| Formula | Space group | Theory | Calculated band-gap energy [eV] |
|---|---|---|---|
| potassium lead chromium oxide K2PbCr2O8 | R-3m | r2SCAN | 2.65 |